{"formula": "Al3CaPd3Y2", "sg": "Amm2", "xc": "r2SCAN+rVV10", "shear modulus [GPa]": 29, "Young's modulus [GPa]": 79}